DFT results

[HSE06] cubic Y2O3, Cu_Y, charge 0, spin 1, on the Y site with 6 O at a mean 2.28 Å, about S6 symmetry, nucleus: Cu with 6 O at 2.13 Å, part of the defect and with the most spin (remark: transition-metal guests' couplings missed their lab check; much of the isotropic part may be the PAW potential's error; the orbital term is left out, and may be large): Fermi contact contribution to the ⁶³Cu hyperfine coupling = -310 MHz
[r2SCAN on HSE06 geometries] diamond cubic Si in Fd-3m, Cu_i-Sn_Si complex, charge 0, spin 1/2, about C2v symmetry, nucleus: Cu with 9 Si at 2.44 to 2.79 Å and 1 Sn at 2.77 Å, part of the defect and with the most spin (remark: transition-metal guests' couplings missed their lab check; probably depends on the cell's size): Fermi contact contribution to the ⁶³Cu hyperfine coupling = 1405 MHz, axial hyperfine parameter b of copper-63 (A∥ = a_iso + 2b) = 0.27 MHz
[HSE06] monoclinic HfO2 in P2_1/c, Cu_i-In_Hf complex, charge -1, spin 1/2, about C1 symmetry, nucleus: Cu with 3 O at 1.96 to 2.27 Å, 1 In at 2.58 Å and 3 Hf at 2.58 to 2.76 Å, part of the defect and with the most spin (remark: transition-metal guests' couplings missed their lab check; this charge is never the stable one): Fermi contact contribution to the ⁶³Cu hyperfine coupling = 2038 MHz, axial hyperfine parameter b of copper-63 (A∥ = a_iso + 2b) = 44.1 MHz